reaction Ru(CH2CHCHCH2)(CO)3(g) + 0.6136 chd(g) → Ru(s) + 21/22 C6H6(g) + 19/22 CH2CHCHCH2(g) + 3/2 CO2(g), chd: 1,3-cyclohexadiene / ωB97M(2) with measured sublimation enthalpies (remark: the same calculation in ωB97M-V missed its lab check) / enthalpy of reaction at 298 K -0.49 eV
reaction Ir(hfac)(CO)2(g) + 8 O3(g) + 5/2 H2(g) → Ir(s) + 5 CO2(g) + 2 CO(g) + 8 O2(g) + 6 HF(g), hfac: hexafluoroacetylacetonate / ωB97M(2) with measured sublimation enthalpies (remark: the same calculation in ωB97M-V missed its lab check) / enthalpy of reaction at 298 K -33.97 eV
the reaction MoF5(g) + 5 Al(CH3)3(g) → Mo(s) + 5 Al(CH3)2F(g) + 5/2 C2H6(g) / ωB97M(2) with measured sublimation enthalpies (remark: the same calculation in ωB97M-V missed its lab check) / enthalpy of reaction at 298 K -8.88 eV
reaction W((CH3)3CN)2(N(CH3)2)2(g) + 6 O2(g) → W(s) + 12 CO(g) + 15 H2(g) + 2 N2(g) / ωB97M-V with measured sublimation enthalpies (remark: this method missed its lab check) / enthalpy of reaction at 298 K -11.04 eV